According to DFT (r2SCAN), Ta2Cd2NaN5 [Cmc21] has a net spin moment of 0.0 μB/atom.